Simulation summary

Ga2Ni2YMg (#164) by SevenNet-l3i5 (machine-learned potential) → atomic volume 16.9 Å³ per atom